eta2-CuAl (space group C2/m) by RPBE (remark: not checked against measurements) -> resistivity–mean free path product ρλ, xx component along a, constant-λ approximation 14.8 ×10⁻¹⁶ Ω m², ρ·λ figure of merit along b (yy, constant mean free path) 10.9 ×10⁻¹⁶ Ω m², zz component of resistivity times mean free path, constant-mean-free-path approximation 12.1 ×10⁻¹⁶ Ω m², off-diagonal xz component of the product of resistivity and mean free path, constant-λ model 1.81 ×10⁻¹⁶ Ω m², direction-averaged ρ₀λ product (constant mean free path approximation) 12.3 ×10⁻¹⁶ Ω m²
1T-palladium ditelluride, cell and coordinates from the r²SCAN meta-GGA by HSE06 hybrid DFT (remark: without dispersion, so weakly bound layers or chains may lie too far apart) -> ρ₀λ product along a (constant mean free path approximation) 14.3 ×10⁻¹⁶ Ω m², ρλ along the c axis at constant λ 16.0 ×10⁻¹⁶ Ω m², ρ0λ from the directionally averaged conductivity in the constant-mean-free-path approximation 14.9 ×10⁻¹⁶ Ω m²
Y2Al3Si2 (yttrium aluminum silicide) (space group C2/m), r2SCAN-relaxed structure, b < c < a by GGA-PBEsol -> ρ0λ from the directionally averaged conductivity in the constant-mean-free-path approximation 19.6 ×10⁻¹⁶ Ω m²
L12 Pt3Sn (space group Pm-3m), r2SCAN structure by LAK (remark: the lattice has imaginary phonons at 295 K in one or more functionals) -> ρ₀λ figure of merit in the constant-mean-free-path approximation 32.2 ×10⁻¹⁶ Ω m²
MgAl2Si2 (magnesium aluminum silicide) (space group P-3m1), cell and coordinates from the r²SCAN meta-GGA by r2SCAN meta-GGA -> ρ₀λ product along a (constant mean free path approximation) 71.4 ×10⁻¹⁶ Ω m², ρλ along the c axis at constant λ 61.0 ×10⁻¹⁶ Ω m², ρ0λ from the directionally averaged conductivity in the constant-mean-free-path approximation 67.6 ×10⁻¹⁶ Ω m²
simple cubic elemental antimony, cell and coordinates from the r²SCAN meta-GGA by LAK (remark: without dispersion, so weakly bound layers or chains may lie too far apart; the lattice has imaginary phonons at 295 K in one or more functionals) -> ρ₀λ figure of merit in the constant-mean-free-path approximation 7.43 ×10⁻¹⁶ Ω m²
Y5Pt3 (space group P63/mcm), r2SCAN structure by r2SCAN meta-GGA -> ρ₀λ product along a (constant mean free path approximation) 29.8 ×10⁻¹⁶ Ω m², ρλ along the c axis at constant λ 12.7 ×10⁻¹⁶ Ω m², ρ0λ from the directionally averaged conductivity in the constant-mean-free-path approximation 20.6 ×10⁻¹⁶ Ω m²
Na3Hg2 (space group P42/mnm), r2SCAN structure by HSE06 hybrid DFT -> ρ₀λ product along a (constant mean free path approximation) 36.2 ×10⁻¹⁶ Ω m², ρλ along the c axis at constant λ 17.2 ×10⁻¹⁶ Ω m², ρ0λ from the directionally averaged conductivity in the constant-mean-free-path approximation 26.4 ×10⁻¹⁶ Ω m²